Simulation summary

Task: estimate the r2SCAN+rVV10 result for the reaction Si-H + NH3 → Si-NH2 + H2 of one molecule with one Si-H bond in hydrogenated amorphous Si network (H₁₂Si₁₀₈) in which 10% of the atoms are H (at one 1.5 Å bond picked as typical, with the attacked Si bonded to H at 1.50, Si at 2.30, Si at 2.32 and Si at 2.32 Å, and the leaving H to 1 Si, in the product) (remark: a learned potential made the glass).
Answer: Bader charge of the attacked Si 1.12 e and Bader charge of the molecule's N -1.60 e